## Cs2PtF6 (space group P-3m1)
HSE06 results
energy of formation: -2.3 eV per atom

## Ti4CoNiAl5 (space group Pm, monoclinic)
PBEsol results
density of states within about 0.4 eV of the Fermi level: 0.616 states/eV per atom
shear modulus (Hill average): 77.66 GPa
Young's modulus (Hill average): 192.8 GPa
highest zone-centre vibration of the computed cell: 378.8 cm⁻¹
energy of mixing from Ti4Co2Al5 and Ti4Ni2Al5 in the P2/m structure: -3.136 meV/atom
Poisson's ratio (Hill average): 0.241

## WMoSSe3 (space group Pmm2), P substituting for S, 1 in 8
PBEsol results
remark: doubtful
net spin moment of the cell: 0.242 μB
largest spin moment on one atom: 0.074 μB

## LaC8 (space group P6/mmm, hexagonal), (10-11) surface plane, thickness t = 6.3 Å
HISS+SOC results
remark: doubtful: it includes the strain energy of another functional's geometry
surface energy: 1.5 J/m²